{"compound": "the gas-phase dissociation Ni(iPr-amd) → Ni + iPr-amd", "system": "iPr-amd: N,N'-diisopropylacetamidinato", "method": "ωB97M-V//ωB97X-D3(BJ)", "remark": "not checked against measurements", "bond dissociation energy at 0 K [eV]": 3.30}
{"compound": "the gas-phase ion-pair formation e⁻ + Ru(allyl)I(CO)2 → RuI(CO)2⁻ + allyl⁺ + e⁻", "method": "PBE0-D3(BJ)//ωB97X-D3(BJ)", "remark": "not checked against measurements", "thermochemical threshold energy at 0 K [eV]": 7.90}
{"compound": "transition state in the aqueous cleavage of the Ti-O bond of Ti(OH)3-OSi(OH)3 (a cluster model of a silicate of Ti) by acid hydrolysis with H3O⁺", "system": "3 further explicit waters, etchant at 1 mol/L, hydrolysis; at this point: Ti-O breaks", "method": "B3LYP-D4/C-PCM", "Ti-O distance (bond to the leaving group) [Å]": 3.144, "magnitude of the imaginary frequency [cm-1]": 58}
{"compound": "B4 ZnO", "system": "Ag_{Zn} center, total spin moment of 1 μB in the 0 charge state and 0 μB in the -1 charge state", "method": "HISS", "remark": "such values missed their lab check", "relaxation energy (charge 0, from the geometry of charge -1) [eV]": 0.85, "Huang Rhys factor (charge 0, from the geometry of charge -1)": 17, "effective phonon energy (charge 0, along the 0/-1 configuration coordinate) [meV]": 45, "relaxation energy (charge -1, from the geometry of charge 0) [eV]": 0.94, "Huang Rhys factor (charge -1, from the geometry of charge 0)": 21, "effective phonon energy (charge -1, along the 0/-1 configuration coordinate) [meV]": 40}
{"compound": "SiO2 on fully strained Si0.75Ge0.25(001) (a_∥ = a_Si)", "system": "Si dangling bond (backed by two Si and one Ge, a centre of the Pb family) near the interface, 0.9 Å into the Si0.75Ge0.25 from interface 1, total charge 0, reaction: Si-H + H2O → Si-OH + H2", "method": "HISS + transition-state theory with a kT/h prefactor", "remark": "one path at one site in one model; an end point may not be fully relaxed; the reactants have a lower arrangement; not checked against measurements", "log10 of the zero-point-corrected forward rate per second (at 125 °C)": -5.3, "log10 of the zero-point-corrected forward rate per second (at 400 °C)": 2.4}
{"compound": "single Pt atom on freestanding 1T-SnS2 monolayer with one S vacancy in the top S layer", "method": "rev-vdW-DF2 on r2SCAN+rVV10 geometries", "remark": "the same calculation in r2SCAN+rVV10 missed its lab check", "binding energy (at its deepest site, against the free atom, positive if bound) [eV]": 6.31, "energy relative to the free atom (at the transition state for passing through) [eV]": -4.08, "energy relative to an adatom on the pristine sheet (at its deepest site) [eV]": -1.33, "energy relative to an adatom on the pristine sheet (at the transition state for passing through) [eV]": 0.89}
{"compound": "Sr-substituted polar orthorhombic ZrO2 with Sr on 3.12% of cation sites and 1.56% of the O sites vacant to compensate it", "system": "(111) film under -1% biaxial strain, one quasirandom Zr31SrO63 supercell, lowest of the unconstrained polarization-reversal paths found, 32 f.u. reversed", "method": "HSE06 on r2SCAN+rVV10 geometries", "remark": "not checked against measurements", "switching barrier [meV per formula unit]": 30.7}
{"compound": "gas-phase dissociation C6H5I⁻ → Ph + I⁻", "system": "parent molecule: iodobenzene", "method": "ωB97M-V//ωB97X-D3(BJ)", "remark": "not checked against measurements", "dissociation energy at 0 K [eV]": 0.30}